DFT results

cubic Pd2Si (Fm-3m, cubic) by PBE -> lowest optical phonon at the zone centre (negative if imaginary) 181.0 cm⁻¹
wurtzite GaSb by MACE-MPA-0 (machine-learned potential) -> lowest optical phonon at the zone centre (negative if imaginary) 47.65 cm⁻¹